- bare Mo(110) surface, surface Mo atom (bonded to 10 Mo, and to N of the adsorbate; 0.1 Å above the adsorbate-free surface's top heavy atom; one of 5 alike) beside the adsorbed product of the step Ti(NMe2)3* → Ti(NMe2)2* + NMe2* (earlier: Ti(NMe2)4 dissociates at its bond to NMe2), coverage 0.89 per nm²: r²SCAN ΔSCF on r²SCAN+rVV10 geometries (remark: its lab check passed, but had no case like this; the product may have lower forms) BE(Mo 3d5/2) relative to the Fermi edge with single-line experimental calibration 227.78 eV, Mo 3d5/2 chemical shift referenced to the substrate's own Mo 3d5/2 line -0.11 eV, initial-state Mo 3d5/2 chemical shift referenced to the substrate signal -0.01 eV, final-state contribution to the Mo 3d5/2 core-level shift relative to the substrate peak -0.10 eV